Calculated properties

compound; symmetry; method; formation energy from the elements [eV per atom]
tetragonal ordered Mg0.25Cd0.25Hg0.5Te; I-4m2; r²SCAN; -0.4
hexagonal Fe2CoPd; P-6m2; GGA-PBEsol; 0.1